Calculations on the gas-phase dissociative electron attachment e⁻ + SiCl2(SMe) → SiCl2 + SMe⁻ with r²SCAN-D4//ωB97X-D3(BJ) (remark: not checked against measurements) yield a thermochemical threshold energy at 0 K of 0.44 eV.
Calculations on the reaction cyclo[CH2CH2CH2CH2CH2CH2]* → cyclo[CH2CH2CH2CH2CH2CH]* + H* on Ir(211) with r²SCAN+rVV10//rev-vdW-DF2 (remark: not checked against measurements) yield a reaction energy (each species adsorbed separately) of -0.81 eV.
With HSE, we obtain for a native O interstitial (O(i)) in periclase (magnesium oxide) (in its lowest form at each charge) (remark: not checked against measurements) a transition level above valence band (+1/0) of 0.57 eV, a pressure coefficient of the transition level's height above the valence band (+1/0) of 2 meV/GPa and a pressure coefficient of the transition level's depth below the conduction band (+1/0) of 63 meV/GPa.
Calculations on the recoil ejection of Cl from the surface of Si(100)-(2×1):H surface (initially one H per dimer atom) with HCl added at a coverage of 1.7 nm⁻² (kick along the outward normal to the Cl atom, which has 1 Cl-Si bond to the surface and is outermost, 1.18 nm² cell at 0 K) with PBEsol on r²SCAN geometries (remark: the same calculation in r2SCAN missed its lab check on differences between elements' cohesive energies) yield a frozen-atom removal energy (to take neutral Cl far away with every atom frozen) of 4.37 eV.
Measurements on MgCu4In (F-43m) find a = 7.059 Å (X-ray diffraction). Calculations on MgCu4In in F-43m with GGA-PBEsol yield a lattice constant a of 6.9593 Å.
With HSE06 on r²SCAN geometries, we obtain for an O atom (bonded to 4 In; to 3 In without the defect; 3.87 Å from the defect) at an O vacancy (charge +2; the missing O was bonded to 2 In and 1 Zn; nearest metals In at 2.1 Å, Zn at 2.2 Å, In at 2.6 Å, In at 3.3 Å and In at 3.4 Å) in amorphous 10:1:1 indium-gallium-zinc oxide (remark: such values missed their lab check; a learned potential made the glass) a quadrupole coupling C_Q of ¹⁷O of 4.09 MHz.
With PBE0-D3(BJ) on r²SCAN+rVV10 geometries, we obtain for one NH3 molecule in organosilicate glass (SiCOH) with CH2 as a quarter of its bridges (modelled as Si32C16O48H32) (at one cell's bottleneck, centred 1.67 Å from the nearest atom of the undisturbed glass, closest contact H to O 2.08 Å) (remark: not checked against measurements; the glass is a bond-switching model) a barrier to permeation (highest point of the easiest path through the glass, relative to the free gas) of 0.05 eV and a barrier to diffusion (highest point of the easiest path through the glass, relative to the lowest site) of 0.48 eV.
Calculations on an isolated pair of neutral C and Zn atoms (lowest electronic state found, relative to the separate atoms) with scalar-relativistic LDA (remark: not checked against measurements) yield an interaction energy (1.5 Å apart) of -0.176 eV, an interaction energy (1.6 Å apart) of -1.158 eV and an interaction energy (1.8 Å apart) of -1.918 eV.